[r2SCAN] Al2FeY6 (space group P-62m): 4d-projected electron count per Y site in the occupied bands = 2.0, mean energy of the filled yttrium 4d states measured from the Fermi level = -1.28 eV, 3d-projected electron count per Fe site in the occupied bands = 6.7, mean energy of the filled iron 3d states measured from the Fermi level = -2.39 eV, 3p-projected electron count per Al site in the occupied bands = 2.5, mean energy of the filled aluminum 3p states measured from the Fermi level = -1.39 eV
[r2SCAN] Ga6IrLa (space group P4/mmm): Ga–Ga nearest-neighbor distance = 2.42 angstrom, nearest-neighbour Ir–Ga distance = 2.55 angstrom, nearest-neighbour La–Ga distance = 3.29 angstrom